DFT results

r²SCAN+rVV10 gives MoCl5 adsorbed on a full inhibitor layer of butanethiol (bound by BuSH + OH* → C4H9S* + H2O; 3.3 per nm²), less one molecule per cell, on OH-terminated amorphous HfO2 (6.7 OH nm⁻²) (in-plane cell area 1.19 nm²) (remark: one patch of a glass that a learned potential made) a d_min(Cl_molecule–H_surface) of 2.25 Å, a d_min(Mo_molecule–O_surface) of 2.08 Å, a z-position of the precursor Mo relative to the top heavy atom of the undisturbed layer of -0.1 Å and a net molecular charge in the adsorbed state (Bader partitioning) of -0.19 e.
transition-state theory on HSE06-D3(BJ)//r²SCAN+rVV10 gives bis(N,N'-diisopropylacetamidinato)manganese adsorbed on OH-terminated amorphous SiO2 (4.1 OH nm⁻²) (in-plane cell area 1.45 nm², pressure of the gas 10 Pa) (remark: not checked against measurements; one patch of a glass that a learned potential made; the slab has a lower form) a log10 θ_mol,eq (fractional, non-reactive) at 250 °C of -0.1.
transition-state theory on optB88-vdW//r²SCAN+rVV10 predicts that the reaction [CH3O]* + Ru(tmm)(CO)3 → [CH3O]Ru(tmm)(CO)2* + CO (Ru(tmm)(CO)3 = tricarbonyl(trimethylenemethane)ruthenium) at a full inhibitor layer of trimethoxy(phenyl)silane (bound by SiPh(OMe)3 → SiC8H11O2* + CH3O*; 1.1 per nm²) on clean (100)-oriented TiN surface (in-plane cell area 1.78 nm², pressure of the gas 10 Pa) (remark: not checked against measurements; with estimated vibrations) has a −kB d ln k_des/d(1/T) of the gaseous product at 250 °C of 0.67 eV and a log10 k_des (k_des in s⁻¹) for the gaseous product at 250 °C of 9.7.
optB88-vdW//r²SCAN+rVV10 gives tetrakis(dimethylamido)hafnium adsorbed on a full inhibitor layer of butylsilane (bound by SiH3(nBu) → SiC4H11* + ½ H2; 4.7 per nm²) on bare W(110) slab (in-plane cell area 1.48 nm²) (remark: not checked against measurements) a molecular E_ads, negative for exothermic adsorption of -0.85 eV.
RPBE//r²SCAN+rVV10 gives H2O adsorbed on a full inhibitor layer of (diethylamino)trimethylsilane (bound by SiMe3(NEt2) → SiC7H18N* + ½ H2; 1.9 per nm²) on bare Ru(0001) slab (in-plane cell area 1.57 nm²) (remark: r2SCAN+rVV10 missed its lab check on layers' densities and losses; includes a rearrangement of the surface) a molecular E_ads, negative for exothermic adsorption of 0.91 eV.
transition-state theory on rev-vdW-DF2//r²SCAN+rVV10 predicts that the reaction C12H28NSi* → CH2* + C11H26NSi* at a full inhibitor layer of (dimethylamino)dimethyl(octyl)silane (bound by SiMe2(nOct)(NMe2) → SiC12H28N* + ½ H2; 1.3 per nm²) on bare Cu(111) slab (in-plane cell area 1.48 nm²) (remark: r2SCAN+rVV10 missed its lab check on layers' densities and losses; counts from a higher form of the layer; no saddle was found; with estimated vibrations) has a log10 of the gross forward rate per site in s⁻¹ at 250 °C, not corrected for the reverse reaction of -0.7.